Calculated properties

Task: estimate the r²SCAN+rVV10 with HSE06 band edges result for the In(001)/4H SiC(112̄0) contact (remark: this method failed a lab check: a barrier's change between two metals on one substrate).
Answer: electron barrier height 1.56 eV and hole barrier height 1.58 eV

Q: What does r²SCAN+rVV10 with HSE06 band edges give for the Sc(0001)/GaTe monolayer contact (remark: the sheet didn't stay whole; this method failed a lab check: a barrier's change between two contacts, against spectra)?
A: The electron barrier height is 0.886 eV and the hole barrier height is 1.236 eV.

Q: What does r²SCAN+rVV10 with HSE06 band edges give for the Cr₂AlC(0001)/In₂O₃(100) contact (remark: this method failed a lab check: a barrier's change between two metals on one substrate)?
A: The electron barrier height is 0.05 eV and the hole barrier height is 2.55 eV.

Task: estimate the r²SCAN with HSE06 band edges result for Y₃Si₅ on top of InAs(100) (remark: this method failed a lab check: a barrier's change between two contacts on one III–V crystal; this method failed a lab check: a barrier's change between two nitrides or other such compounds on Si or Ge).
Answer: electron barrier height -0.56 eV and hole barrier height 0.81 eV

Q: What does r²SCAN+rVV10 with HSE06 band edges give for the Ag(001)/B-type pentoxide-type Nb₂O₅(110) interface?
A: The electron barrier height is 1.11 eV.

Q: What does r²SCAN+rVV10 with HSE06 band edges give for the Pd(110)/α-In₂Se₃ monolayer (octahedral In down) contact (remark: this method failed a lab check: a barrier's change between two contacts, against spectra)?
A: The electron barrier height is -0.21 eV and the hole barrier height is 1.748 eV.

Q: What does r²SCAN+rVV10 with HSE06 band edges give for the MgAu(110)/Co₃O₄(110) contact (remark: this method failed a lab check: a barrier's change between two metals on one substrate)?
A: The electron barrier height is 1.36 eV and the hole barrier height is 1.84 eV.

Q: What does r²SCAN with HSE06 band edges give for Cu3Se2 on Ge(001) (remark: this method failed its lab check)?
A: The electron barrier height is 0.71 eV and the hole barrier height is -0.05 eV.